DFT results

Q: What does r2SCAN with half a core hole give for an O atom (neighbours Ga at 1.88 Å (which has 4 O), Ga at 1.94 Å (4 O), Zn at 2.18 Å (4 O), In at 2.31 Å (5 O); 2.68 Å from the defect) at an O vacancy (charge +2; the missing O was bonded to 1 In, 2 Ga and 1 Zn; nearest metals In at 2.2 Å, Zn at 2.4 Å, Ga at 2.5 Å, Ga at 2.8 Å and In at 3.1 Å) in amorphous InGaZnO₄ quenched at 3 K/ps (remark: such values missed their lab check; a learned potential made the glass)?
A: The O K-edge NEXAFS onset shift referenced to the same atom without the defect is -0.07 eV and the O K-edge XAS centroid shift vs. the same atom in the defect-free structure is -0.04 eV.